Heusler ZrNi2Ga in Fm-3m, (110) surface, 8.5 Å film | DFT-PBEsol | γ_surf 1.75 J m⁻²
Mn2Pt9Sn in P4/mmm, neutral Pt vacancy (site 2 of 4), 24-atom cell, from the pure elements | DFT-PBEsol | defect formation enthalpy ΔHf 1.75 eV
SrNiSiN in P4/nmm, (100) slab, 7.5 Å film | v2-sregTM | theoretical bandgap energy 0.00 eV
CaLaNiCu in Amm2 | optPBE-vdW (remark: doubtful: it includes the strain energy of another functional's geometry) | formation energy from the elements -0.27 eV atom⁻¹
ZnGa2S4 in P-42m, silver-for-zinc substitution, 1 in 4 | DFT-r2SCAN | lattice parameter along the a axis 5.171 Å | cell length c 5.519 Å | avg. dopant–NN distance (4 neighbors) 2.474 Å | ΔV/V (per-atom volumes) 1.757 %
ZrMn6Ge6 in P6/mmm, Ga substituting for Ge (site 2 of 3), 5.56% Ga | HSEsol (remark: doubtful: the cell isn't fully relaxed) | density of electronic states g(E) within roughly 0.4 eV on either side of the Fermi level 0.448 states/eV per atom | degree of spin polarisation around EF -31.39 % | total spin magnetic moment of the cell 61.34 μB | max. atomic spin moment ms 3.652 μB
Ru4CoAl5 in P4/mmm, (110) slab, 8.3 Å film | DFT-PBEsol | γ_surf 2.50 J m⁻²
orthorhombic perovskite BaPbO3, neutral interstitial xenon, 30-atom cell, from the pure elements | DFT-HSE06 (remark: doubtful: it includes the strain energy of another functional's geometry) | defect formation enthalpy ΔHf 8.23 eV